First-principles data

- intergranular diffusion of Ag in fcc Au along the (321)[-111] symmetric tilt CSL boundary (Σ7): PBEsol (remark: the same calculation in r2SCAN missed its lab check; may depend on the cell's width) migration barrier of the Ag interstitial or interstitialcy (along [-111]) 0.65 eV, migration barrier of the Ag interstitial or interstitialcy (along [1-45]) 0.69 eV